Calculated properties

Crystal	Symmetry	Method	Total magnetic moment per atom [μB/atom]
CsTl2OsCl8	P2/m	r2SCAN+rVV10	0.00